{"formula": "amorphous SiO2 with 4.1 Si-CH3 per nm²", "case": "Cl atom (bonded to C of the surface) of reacted Cl2 (split into CH3Cl (with CH3 from the slab, with no bond to the surface) and Cl (on Si)), coverage 0.69 per nm²", "xc": "r²SCAN ΔSCF on r²SCAN+rVV10 geometries", "remark": "its lab check passed, but had no case like this; one small patch, and a learned potential made the glass; other products may be lower", "core-level Cl 2p3/2 binding energy (from the vacuum level of the adsorbate-free surface, calibrated to one measured line) [eV]": 205.03}